monoclinic ordered CuAlS0.5Te1.5 [C2] was studied in PET-MAD-S 1.6 (machine-learned potential), where its bulk modulus K equals 58 GPa.
Within PET-OMAD-S (machine-learned potential), WMoRh2 [Cmmm] is found to have a bulk modulus K of 267 GPa.
Sc4As3S [Cmmm] was studied in HISS, where its bulk modulus K equals 99 GPa.
tetragonal ZrWMo2Si8 [P4/mmm] was studied in hybrid DFT (HSE06), where its bulk modulus K equals 200 GPa.